Relaxed structures from a DFT study of these cases:
- HfCl4 adsorbed on a full inhibitor layer of 1,2-ethanedithiol (bound by ethanedithiol → C2H5S2* + ½ H2; 6.1 per nm²) on bare Cu(111)
- the reaction [C2H4S2]H* + HfCl4 → [C2H4S2]HfCl3* + HCl at a full inhibitor layer of 1,2-ethanedithiol (bound by ethanedithiol → C2H5S2* + ½ H2; 6.1 per nm²) on bare Cu(111)
- HfCl4 adsorbed on a full inhibitor layer of 1,2-ethanedithiol (bound by ethanedithiol → C2H5S2* + ½ H2; 6.1 per nm²), less one molecule per cell, on bare Cu(111)
- the reaction [C2H4S2]H* + HfCl4 → [C2H4S2]HfCl3* + HCl at a full inhibitor layer of 1,2-ethanedithiol (bound by ethanedithiol → C2H5S2* + ½ H2; 6.1 per nm²), less one molecule per cell, on bare Cu(111)
- the reaction HfCl4 → HfCl3* + Cl* at a full inhibitor layer of 1,2-ethanedithiol (bound by ethanedithiol → C2H5S2* + ½ H2; 6.1 per nm²), less one molecule per cell, on bare Cu(111)

They can include metastable forms and reference structures, such as a clean host or a free molecule. Learned potentials proposed many of the starting structures, and made any amorphous part.

A slab (C18Cu108H45S18), relaxed in r2SCAN+rVV10 with the first 54 atoms held:
189
Lattice="13.0813 0 0 -6.5407 11.3288 0 0 0 25" pbc="T T F"
Cu 2.907 0 6
Cu 7.267 0 6
Cu 11.628 0 6
Cu 0.727 1.259 6
Cu 5.087 1.259 6
Cu 9.448 1.259 6
Cu -1.454 2.518 6
Cu 2.907 2.518 6
Cu 7.267 2.518 6
Cu 0.727 3.776 6
Cu 5.087 3.776 6
Cu 9.448 3.776 6
Cu -1.454 5.035 6
Cu 2.907 5.035 6
Cu 7.267 5.035 6
Cu -3.634 6.294 6
Cu 0.727 6.294 6
Cu 5.087 6.294 6
Cu -1.454 7.553 6
Cu 2.907 7.553 6
Cu 7.267 7.553 6
Cu -3.634 8.811 6
Cu 0.727 8.811 6
Cu 5.087 8.811 6
Cu -5.814 10.07 6
Cu -1.453 10.07 6
Cu 2.907 10.07 6
Cu 1.454 0 8.056
Cu 5.814 0 8.056
Cu 10.174 0 8.056
Cu -0.727 1.259 8.056
Cu 3.634 1.259 8.056
Cu 7.994 1.259 8.056
Cu 1.454 2.518 8.056
Cu 5.814 2.518 8.056
Cu 10.174 2.518 8.056
Cu -0.727 3.776 8.056
Cu 3.634 3.776 8.056
Cu 7.994 3.776 8.056
Cu -2.907 5.035 8.056
Cu 1.454 5.035 8.056
Cu 5.814 5.035 8.056
Cu -0.727 6.294 8.056
Cu 3.634 6.294 8.056
Cu 7.994 6.294 8.056
Cu -2.907 7.553 8.056
Cu 1.454 7.553 8.056
Cu 5.814 7.553 8.056
Cu -5.087 8.811 8.056
Cu -0.727 8.811 8.056
Cu 3.634 8.811 8.056
Cu -2.907 10.07 8.056
Cu 1.454 10.07 8.056
Cu 5.814 10.07 8.056
Cu 10.908 1.243 10.117
Cu 2.182 1.256 10.097
Cu 6.538 1.269 10.091
Cu 0.004 2.494 10.095
Cu 4.355 2.5 10.089
Cu 8.714 2.491 10.085
Cu 2.167 3.766 10.134
Cu 6.524 3.768 10.128
Cu 10.898 3.76 10.124
Cu -0.001 5.038 10.104
Cu 4.355 5.045 10.089
Cu 8.728 5.014 10.118
Cu -2.175 6.272 10.102
Cu 2.176 6.277 10.095
Cu 6.53 6.268 10.079
Cu -0.007 7.545 10.137
Cu 8.719 7.529 10.109
Cu 4.339 7.55 10.131
Cu -2.177 8.806 10.099
Cu 2.175 8.824 10.097
Cu 6.545 8.795 10.113
Cu -4.359 10.049 10.085
Cu 4.353 10.046 10.084
Cu -0.001 10.05 10.098
Cu -2.187 11.316 10.129
Cu 2.166 11.326 10.133
Cu 6.541 11.313 10.115
Cu 7.258 0.023 12.134
Cu 0.745 1.269 12.15
Cu 5.096 1.291 12.132
Cu 0.728 3.755 12.144
Cu 5.074 3.797 12.127
Cu 7.278 5.021 12.14
Cu 2.911 5.064 12.14
Cu -1.429 7.532 12.15
Cu 7.289 7.501 12.129
Cu 2.879 7.575 12.144
Cu -3.63 8.813 12.118
Cu 7.293 9.973 12.148
Cu -3.616 11.297 12.134
Cu 5.117 11.283 12.138
Cu 9.477 1.247 12.159
Cu 11.656 2.418 12.156
Cu 2.914 2.452 12.151
Cu 7.23 2.56 12.168
Cu 9.457 3.711 12.156
Cu -1.442 5.043 12.16
Cu 0.742 6.235 12.165
Cu 9.457 6.177 12.156
Cu 5.033 6.335 12.158
Cu 0.745 8.847 12.162
Cu 5.111 8.796 12.156
Cu -1.448 10.001 12.156
Cu 2.875 10.11 12.169
S -0.8 3.74 13.931
S 3.608 3.674 13.926
S 6.423 6.36 13.942
S -2.914 7.435 13.882
S -0.748 11.213 13.927
S -5.094 11.32 13.909
S 8.588 2.467 13.988
S 1.322 7.458 13.981
S 4.297 10.124 13.952
H 3.515 7.843 14.944
H 7.403 8.392 14.896
H 5.715 4.094 15.045
H 9.891 4.264 14.973
H 1.466 11.197 14.956
H 12.2 0.414 15.135
H 5.249 2.375 15.129
H 3.026 6.138 15.084
H 10.463 0.808 15.222
H 3.204 1.074 15.168
H 1.11 2.991 15.19
C 4.896 3.401 15.242
H 8.139 4.505 15.187
H 1.005 4.761 15.161
H -0.996 6.781 15.225
C 2.696 7.171 15.207
C 11.202 0.01 15.317
C 2.618 0.169 15.338
C 0.434 3.841 15.304
C 8.953 3.783 15.254
C 6.711 7.635 15.269
H -3.256 10.637 15.304
C 0.486 10.838 15.272
H 0.519 9.751 15.362
C -2.026 7.05 15.463
H 5.74 8.094 15.456
H -2.541 6.199 15.915
H -1.559 9.101 15.899
H 8.225 6.482 16.275
H 6.569 1.281 16.382
C -2.102 8.269 16.351
C 6.561 0.201 16.533
C 7.25 6.924 16.486
H -3.137 8.588 16.497
C 1.823 0.229 16.622
H 1.188 1.118 16.644
C 9.048 3.141 16.622
C 4.251 3.666 16.584
C -0.297 3.822 16.628
H 3.826 4.671 16.601
C 2.179 7.46 16.601
C 4.564 10.62 16.646
H 9.843 2.395 16.659
H -0.9 2.916 16.728
H -0.94 4.697 16.731
H 1.838 8.494 16.677
H 5.303 9.822 16.723
H -5.348 10.673 16.737
H 3.451 2.958 16.8
H 6.584 6.119 16.806
H 3.57 10.186 16.775
H -0.999 11.254 16.809
H 8.114 2.656 16.904
H 1.345 6.813 16.88
S 9.455 4.339 17.938
S 3.483 7.264 17.869
S 7.543 8.037 17.9
S 5.427 3.632 17.975
S 0.954 3.845 17.967
S -1.328 7.996 17.978
S 1.12 11.248 17.959
S 2.879 0.385 18.101
S 11.3 0.408 18.076
H 12.644 0.443 18.084
H -3.215 10.442 18.115
H 5.367 2.309 18.214
H 8.194 4.738 18.181
H 3.127 6.035 18.282
H 6.256 8.183 18.263
H 0.611 10.059 18.327
H -2.269 7.16 18.456
H 0.082 3.907 18.988

A slab (C18Cl4Cu108H45HfS18), relaxed in r2SCAN+rVV10 with the first 54 atoms held:
194
Lattice="13.0813 0 0 -6.5407 11.3288 0 0 0 30" pbc="T T F"
Cu 2.907 0 6
Cu 7.267 0 6
Cu 11.628 0 6
Cu 0.727 1.259 6
Cu 5.087 1.259 6
Cu 9.448 1.259 6
Cu -1.454 2.518 6
Cu 2.907 2.518 6
Cu 7.267 2.518 6
Cu 0.727 3.776 6
Cu 5.087 3.776 6
Cu 9.448 3.776 6
Cu -1.454 5.035 6
Cu 2.907 5.035 6
Cu 7.267 5.035 6
Cu -3.634 6.294 6
Cu 0.727 6.294 6
Cu 5.087 6.294 6
Cu -1.454 7.553 6
Cu 2.907 7.553 6
Cu 7.267 7.553 6
Cu -3.634 8.811 6
Cu 0.727 8.811 6
Cu 5.087 8.811 6
Cu -5.814 10.07 6
Cu -1.453 10.07 6
Cu 2.907 10.07 6
Cu 1.454 0 8.056
Cu 5.814 0 8.056
Cu 10.174 0 8.056
Cu -0.727 1.259 8.056
Cu 3.634 1.259 8.056
Cu 7.994 1.259 8.056
Cu 1.454 2.518 8.056
Cu 5.814 2.518 8.056
Cu 10.174 2.518 8.056
Cu -0.727 3.776 8.056
Cu 3.634 3.776 8.056
Cu 7.994 3.776 8.056
Cu -2.907 5.035 8.056
Cu 1.454 5.035 8.056
Cu 5.814 5.035 8.056
Cu -0.727 6.294 8.056
Cu 3.634 6.294 8.056
Cu 7.994 6.294 8.056
Cu -2.907 7.553 8.056
Cu 1.454 7.553 8.056
Cu 5.814 7.553 8.056
Cu -5.087 8.811 8.056
Cu -0.727 8.811 8.056
Cu 3.634 8.811 8.056
Cu -2.907 10.07 8.056
Cu 1.454 10.07 8.056
Cu 5.814 10.07 8.056
Cu 10.909 1.238 10.12
Cu 2.179 1.258 10.095
Cu 6.537 1.258 10.106
Cu 0.005 2.49 10.094
Cu 4.353 2.508 10.077
Cu 8.714 2.493 10.08
Cu 2.173 3.77 10.124
Cu 6.526 3.775 10.121
Cu 10.905 3.757 10.116
Cu 0.001 5.035 10.097
Cu 4.356 5.046 10.09
Cu 8.732 5.021 10.121
Cu -2.176 6.273 10.107
Cu 2.175 6.282 10.093
Cu 6.535 6.266 10.085
Cu -0.008 7.546 10.142
Cu 4.342 7.548 10.129
Cu 8.719 7.527 10.112
Cu -2.174 8.806 10.099
Cu 2.172 8.823 10.102
Cu 6.549 8.793 10.119
Cu -4.363 10.046 10.085
Cu 4.351 10.042 10.084
Cu -0.005 10.058 10.112
Cu -2.196 11.312 10.12
Cu 2.165 11.322 10.138
Cu 6.534 11.307 10.121
Cu 5.056 1.284 12.099
Cu 9.478 1.252 12.149
Cu 2.903 2.45 12.146
Cu 7.212 2.547 12.144
Cu 0.748 3.748 12.125
Cu 9.485 3.736 12.132
Cu 5.074 3.791 12.129
Cu -1.434 5.036 12.15
Cu 2.912 5.074 12.131
Cu 7.291 7.495 12.146
Cu 2.898 7.576 12.148
Cu -3.63 8.811 12.108
Cu -3.653 11.3 12.13
Cu 7.292 0.021 12.177
Cu 0.743 1.25 12.153
Cu 11.66 2.401 12.161
Cu 7.3 5.009 12.156
Cu 0.73 6.229 12.159
Cu 9.476 6.203 12.181
Cu 5.045 6.327 12.155
Cu -1.435 7.538 12.161
Cu 0.73 8.844 12.159
Cu 5.119 8.79 12.15
Cu -1.474 10.025 12.166
Cu 7.295 9.963 12.17
Cu 2.879 10.105 12.174
Cu 5.103 11.261 12.154
S 8.64 2.626 13.927
S -0.701 3.698 13.903
S 3.6 3.674 13.906
S 6.441 6.295 13.936
S -2.916 7.499 13.923
S -0.685 11.189 13.917
S 1.459 7.403 13.951
S 4.249 10.022 13.978
S -5.211 11.251 13.954
H -3.287 10.233 14.984
H 12.096 0.397 15.114
H 3.331 0.675 15.065
H 10.365 0.793 15.075
H 5.303 2.403 15.069
H 5.552 4.162 15.232
H 8.425 4.656 15.243
H 3.08 6.066 15.165
H 7.787 7.845 15.212
H 6.066 8.303 15.224
H 0.506 9.54 15.223
C -3.859 11.137 15.206
C 11.09 -0.001 15.264
H 1.022 2.695 15.26
C 4.814 3.357 15.279
H 10.094 4.009 15.27
H 1.156 4.467 15.25
H -1.479 6.104 15.251
C 2.657 7.058 15.339
C 6.767 7.473 15.336
H 3.449 7.807 15.258
C 0.465 3.629 15.352
C 9.035 3.757 15.355
C -1.857 7.117 15.402
H -1.012 7.803 15.384
C -0.119 10.393 15.493
H 8.07 0.409 15.734
H -1.015 10.057 16.02
C 7.178 0.106 16.282
H 6.567 0.988 16.475
H 9.232 1.983 16.529
H 3.32 2.544 16.613
C 8.721 2.943 16.591
C 4.057 3.349 16.588
C -0.356 3.699 16.618
C 6.585 6.738 16.649
C 4.403 10.718 16.644
C -4.451 11.093 16.598
H 7.647 2.774 16.683
H -1.046 2.854 16.677
H 3.517 4.284 16.742
H -0.927 4.629 16.651
H 7.239 5.864 16.698
H -3.498 6.531 16.678
C 1.918 7.165 16.657
C -2.679 7.255 16.666
H 1.444 8.143 16.749
H 1.463 0.64 16.786
H 1.134 6.412 16.755
H 5.554 6.4 16.777
H -3.111 8.254 16.766
H 5.184 9.975 16.823
H -5.05 10.193 16.754
H 3.439 10.221 16.766
S -3.047 11.082 17.771
S 11.167 0.709 17.897
S 1.218 10.797 17.899
S 5.127 3.021 18.021
H 10.505 3.732 18.01
S 0.628 3.75 18.147
H 5.723 4.229 18.056
S 3.025 7.038 18.101
S 7.023 7.795 18.069
H -0.908 7.96 18.099
H 0.944 2.443 18.193
S 9.176 3.645 18.213
S -1.709 6.881 18.161
H 2.884 5.715 18.304
H 5.772 8.193 18.358
H 0.067 10.972 18.574
H -3.786 10.895 18.882
H 6.058 11.264 19.203
Hf 9.392 1.108 19.676
Cl -6.089 10.779 20.022
Cl 7.276 1.834 20.43
Cl 2.95 10.359 20.713
Cl 10.905 2.341 20.918

A slab (C18Cl3Cu108H44HfS18), relaxed in r2SCAN+rVV10 with the first 54 atoms held:
192
Lattice="13.0813 0 0 -6.5407 11.3288 0 0 0 30" pbc="T T F"
Cu 2.907 0 6
Cu 7.267 0 6
Cu 11.628 0 6
Cu 0.727 1.259 6
Cu 5.087 1.259 6
Cu 9.448 1.259 6
Cu -1.454 2.518 6
Cu 2.907 2.518 6
Cu 7.267 2.518 6
Cu 0.727 3.776 6
Cu 5.087 3.776 6
Cu 9.448 3.776 6
Cu -1.454 5.035 6
Cu 2.907 5.035 6
Cu 7.267 5.035 6
Cu -3.634 6.294 6
Cu 0.727 6.294 6
Cu 5.087 6.294 6
Cu -1.454 7.553 6
Cu 2.907 7.553 6
Cu 7.267 7.553 6
Cu -3.634 8.811 6
Cu 0.727 8.811 6
Cu 5.087 8.811 6
Cu -5.814 10.07 6
Cu -1.453 10.07 6
Cu 2.907 10.07 6
Cu 1.454 0 8.056
Cu 5.814 0 8.056
Cu 10.174 0 8.056
Cu -0.727 1.259 8.056
Cu 3.634 1.259 8.056
Cu 7.994 1.259 8.056
Cu 1.454 2.518 8.056
Cu 5.814 2.518 8.056
Cu 10.174 2.518 8.056
Cu -0.727 3.776 8.056
Cu 3.634 3.776 8.056
Cu 7.994 3.776 8.056
Cu -2.907 5.035 8.056
Cu 1.454 5.035 8.056
Cu 5.814 5.035 8.056
Cu -0.727 6.294 8.056
Cu 3.634 6.294 8.056
Cu 7.994 6.294 8.056
Cu -2.907 7.553 8.056
Cu 1.454 7.553 8.056
Cu 5.814 7.553 8.056
Cu -5.087 8.811 8.056
Cu -0.727 8.811 8.056
Cu 3.634 8.811 8.056
Cu -2.907 10.07 8.056
Cu 1.454 10.07 8.056
Cu 5.814 10.07 8.056
Cu 10.908 1.238 10.119
Cu 2.182 1.257 10.098
Cu 6.538 1.258 10.107
Cu 0.004 2.493 10.09
Cu 4.353 2.508 10.079
Cu 8.714 2.492 10.08
Cu 2.173 3.77 10.123
Cu 6.526 3.775 10.122
Cu 10.904 3.757 10.117
Cu 0.001 5.036 10.097
Cu 4.357 5.047 10.088
Cu 8.731 5.019 10.121
Cu -2.177 6.272 10.104
Cu 2.174 6.283 10.091
Cu 6.535 6.266 10.087
Cu -0.009 7.546 10.142
Cu 4.342 7.548 10.131
Cu 8.717 7.527 10.113
Cu -2.177 8.807 10.098
Cu 2.172 8.823 10.101
Cu 6.549 8.791 10.12
Cu -4.362 10.049 10.088
Cu 4.351 10.042 10.083
Cu -0.004 10.058 10.111
Cu -2.194 11.313 10.12
Cu 2.164 11.323 10.139
Cu 6.536 11.306 10.119
Cu 0.739 1.252 12.142
Cu 5.061 1.289 12.1
Cu 7.215 2.548 12.145
Cu 0.749 3.75 12.123
Cu 9.482 3.732 12.136
Cu 5.077 3.795 12.128
Cu -1.434 5.034 12.147
Cu 2.912 5.077 12.125
Cu 2.897 7.576 12.148
Cu -3.632 8.809 12.11
Cu -3.638 11.303 12.138
Cu 7.287 0.02 12.184
Cu 9.478 1.25 12.151
Cu 11.658 2.402 12.159
Cu 2.903 2.455 12.153
Cu 7.298 5.01 12.159
Cu 0.73 6.231 12.161
Cu 9.475 6.198 12.176
Cu 5.048 6.327 12.16
Cu -1.437 7.536 12.156
Cu 7.289 7.492 12.152
Cu 0.731 8.843 12.16
Cu 5.119 8.788 12.151
Cu -1.472 10.018 12.159
Cu 7.29 9.961 12.169
Cu 2.877 10.106 12.171
Cu 5.105 11.263 12.15
S 8.643 2.605 13.932
S -0.694 3.693 13.9
S 3.612 3.682 13.906
S -2.919 7.485 13.919
S -5.127 11.236 13.929
S -0.715 11.184 13.914
S 6.442 6.297 13.955
S 1.458 7.406 13.954
S 4.255 10.018 13.965
H 5.316 2.372 15.022
H 12.165 0.315 15.135
H 10.459 0.809 15.064
H 3.383 0.475 15.205
H 1.027 2.674 15.248
H 10.118 3.994 15.246
H -1.45 6.105 15.235
H 3.075 6.055 15.158
H 3.462 7.793 15.247
H 7.792 7.857 15.221
H 6.067 8.304 15.247
H -3.42 10.05 15.152
C 4.819 3.312 15.27
C 0.471 3.608 15.347
H 5.552 4.123 15.265
H 1.164 4.445 15.252
H 8.446 4.631 15.252
C 2.663 7.052 15.333
H 0.375 9.493 15.255
C -3.906 11.015 15.309
C 4.594 11.304 15.262
C 9.062 3.736 15.353
C -1.848 7.11 15.388
C 6.775 7.479 15.352
H -1.017 7.812 15.373
C -0.167 10.407 15.507
H 8.159 0.261 15.677
H -1.076 10.176 16.069
C 7.24 0.076 16.236
H 6.719 1.02 16.378
H 9.288 1.963 16.535
H 3.295 2.455 16.539
C 8.781 2.926 16.6
C 4.056 3.239 16.573
C -0.35 3.673 16.613
H -0.921 4.603 16.645
C -2.674 7.232 16.649
C 4.379 10.689 16.63
C -4.631 11.085 16.635
H 1.368 0.699 16.734
H -1.04 2.826 16.671
H 7.709 2.757 16.72
H 7.28 5.877 16.713
H -3.461 6.475 16.676
C 6.608 6.738 16.663
C 1.934 7.168 16.656
H -3.152 8.212 16.716
H -5.351 10.273 16.749
H 3.379 10.263 16.722
H 3.531 4.172 16.782
H 1.133 6.434 16.753
H 5.584 6.379 16.792
H 1.484 8.157 16.757
H 5.093 9.879 16.797
S 11.232 0.621 17.919
S 1.208 10.798 17.889
S 5.11 2.796 17.988
H 10.6 3.718 17.975
H -0.883 8 18.025
S -3.444 10.973 18.025
S 0.636 3.706 18.143
H 5.761 3.97 18.091
S 3.046 7.01 18.093
S 7.023 7.771 18.11
S 9.276 3.643 18.204
S -1.697 6.935 18.157
H 0.802 2.375 18.262
H 2.904 5.684 18.269
H 5.781 8.236 18.334
H -3.801 9.745 18.441
H 0.06 11.092 18.528
Hf 9.481 1.079 19.652
Cl 7.352 1.872 20.353
Cl 2.919 10.351 20.745
Cl 10.974 2.304 20.932

A slab (C16Cl4Cu108H40HfS16), relaxed in r2SCAN+rVV10 with the first 54 atoms held:
185
Lattice="13.0813 0 0 -6.5407 11.3288 0 0 0 27.5" pbc="T T F"
Cu 2.907 0 6
Cu 7.267 0 6
Cu 11.628 0 6
Cu 0.727 1.259 6
Cu 5.087 1.259 6
Cu 9.448 1.259 6
Cu -1.454 2.518 6
Cu 2.907 2.518 6
Cu 7.267 2.518 6
Cu 0.727 3.776 6
Cu 5.087 3.776 6
Cu 9.448 3.776 6
Cu -1.454 5.035 6
Cu 2.907 5.035 6
Cu 7.267 5.035 6
Cu -3.634 6.294 6
Cu 0.727 6.294 6
Cu 5.087 6.294 6
Cu -1.454 7.553 6
Cu 2.907 7.553 6
Cu 7.267 7.553 6
Cu -3.634 8.811 6
Cu 0.727 8.811 6
Cu 5.087 8.811 6
Cu -5.814 10.07 6
Cu -1.453 10.07 6
Cu 2.907 10.07 6
Cu 1.454 0 8.055
Cu 5.814 0 8.055
Cu 10.174 0 8.055
Cu -0.727 1.259 8.055
Cu 3.634 1.259 8.055
Cu 7.994 1.259 8.055
Cu 1.454 2.518 8.055
Cu 5.814 2.518 8.055
Cu 10.174 2.518 8.055
Cu -0.727 3.776 8.055
Cu 3.634 3.776 8.055
Cu 7.994 3.776 8.055
Cu -2.907 5.035 8.055
Cu 1.454 5.035 8.055
Cu 5.814 5.035 8.055
Cu -0.727 6.294 8.055
Cu 3.634 6.294 8.055
Cu 7.994 6.294 8.055
Cu -2.907 7.553 8.055
Cu 1.454 7.553 8.055
Cu 5.814 7.553 8.055
Cu -5.087 8.811 8.055
Cu -0.727 8.811 8.055
Cu 3.634 8.811 8.055
Cu -2.907 10.07 8.055
Cu 1.454 10.07 8.055
Cu 5.814 10.07 8.055
Cu 10.912 1.238 10.112
Cu 2.187 1.258 10.124
Cu 6.538 1.261 10.095
Cu -0.002 2.5 10.086
Cu 4.348 2.499 10.099
Cu 8.709 2.488 10.072
Cu 10.9 3.747 10.105
Cu 2.164 3.757 10.11
Cu 6.548 3.765 10.102
Cu 0.003 5.032 10.095
Cu 4.355 5.048 10.067
Cu 8.708 5.022 10.139
Cu -2.179 6.266 10.089
Cu 2.162 6.305 10.086
Cu 6.533 6.268 10.085
Cu -0.018 7.542 10.136
Cu 8.729 7.533 10.099
Cu -2.185 8.803 10.102
Cu 2.176 8.806 10.126
Cu 6.531 8.811 10.126
Cu 4.345 10.041 10.085
Cu -4.359 10.054 10.11
Cu -0.005 10.054 10.091
Cu -2.189 11.321 10.128
Cu 2.158 11.307 10.138
Cu 6.544 11.303 10.11
Cu 4.356 7.543 10.171
Cu 5.072 3.801 12.045
Cu 2.904 5.044 12.047
Cu 0.728 1.241 12.111
Cu 9.477 1.219 12.109
Cu 5.091 1.346 12.139
Cu 0.737 3.746 12.129
Cu 9.479 3.731 12.115
Cu -1.456 4.999 12.108
Cu 7.278 7.522 12.069
Cu -3.635 8.813 12.147
Cu 0.703 8.846 12.142
Cu -1.455 9.991 12.128
Cu 5.101 11.263 12.115
Cu 7.237 0.009 12.165
Cu 11.653 2.418 12.181
Cu 2.919 2.565 12.209
Cu 7.246 2.552 12.163
Cu 7.266 5.047 12.207
Cu 0.701 6.215 12.161
Cu 9.451 6.194 12.169
Cu 5.067 6.299 12.202
Cu -1.474 7.51 12.155
Cu 2.929 7.533 12.19
Cu 5.12 8.797 12.213
Cu 7.275 9.989 12.202
Cu 2.878 10.102 12.193
Cu -3.601 11.325 12.161
S 8.737 2.557 13.907
S -3.001 7.413 13.945
S 1.395 7.48 13.881
S -0.973 11.323 13.891
S -0.548 3.587 13.99
S -4.967 11.096 13.973
S 6.017 5.488 14.084
S 4.162 9.815 14.06
H 11.292 0.832 14.463
S 3.229 2.672 14.501
H 4.259 3.542 14.647
H 6.746 7.757 14.6
H 1.97 4.707 14.699
H 8.518 4.757 14.887
H -1.269 6.055 14.935
C 4.766 11.248 15.068
H 7.314 0.958 15.193
C 6.575 6.858 15.202
H -3.152 10.11 15.236
C 1.997 3.783 15.278
C 8.892 3.808 15.268
C -1.776 6.962 15.268
H -1.052 7.777 15.316
H 5.806 11.047 15.33
C 6.672 0.093 15.363
H 0.656 2.07 15.447
C 0.619 3.159 15.378
H 0.751 10.527 15.373
H 9.955 3.897 15.505
H -4.686 9.269 15.536
C -4.212 10.249 15.454
H 2.72 6.613 15.712
H 7.518 6.557 15.662
C 1.73 7.066 15.669
H 4.592 7.446 15.762
H 9.402 0.311 15.993
H 0.983 6.331 15.976
H 7.024 3.151 16.082
H 2.318 9.088 16.133
C 5.506 7.095 16.242
C 10.429 0.095 16.288
H 0.123 3.551 16.268
H 2.386 3.99 16.278
H 11.222 2.321 16.363
C 8.063 3.256 16.4
H -3.386 6.147 16.45
H 5.101 1.057 16.49
C 1.648 8.317 16.515
H 0.631 8.716 16.501
C 5.821 0.246 16.608
H 2.645 0.7 16.641
C -2.488 6.75 16.588
H 8.456 2.293 16.724
H 6.005 9.376 16.676
C -4.421 11.073 16.706
H 5.287 6.181 16.8
H 3.883 10.533 16.923
H -1.262 10.661 16.855
H -5.476 11.29 16.891
H -2.793 7.692 17.047
S 11.069 1.428 17.359
Cl 4.806 3.485 17.518
S 6.002 8.315 17.504
S -1.494 5.776 17.766
S 7.961 4.314 17.884
S 6.896 0.663 18.043
H -0.577 6.711 18.077
H -4.56 9.183 18.143
H 3.341 7.922 18.165
S -3.721 10.239 18.17
S 1.998 8.003 18.273
H 9.136 3.951 18.438
H -0.151 11.127 18.939
Hf 6.065 2.985 19.535
Cl 4.423 1.68 20.54
Cl 5.81 5.064 20.546
Cl 7.98 2.183 20.667
